First-principles data

When an isolated AlN(100) slab of 8 cation planes built from the B1 (Fm-3m) phase (2×2 in-plane cell, uptake of 3 H₂O per face per 32 Å²) is calculated with r2SCAN+rVV10 (remark: not checked against measurements; it may have no barrier to the lower form; only metastable), the longitudinal surface stress along the 5.70 Å edge of the surface cell (negative if compressive) is 2.26 N/m, the surface stress perpendicular to the 5.70 Å cell edge (tensile positive) is 3.43 N/m and the magnitude of the surface shear stress along the 5.70 Å cell edge is 0.00 N/m.